DFT results

Within r2SCAN, the PtPdGeSi (010) surface [P21/m, monoclinic] (7.2 Å slab) is found to have a work function of 4.7 eV.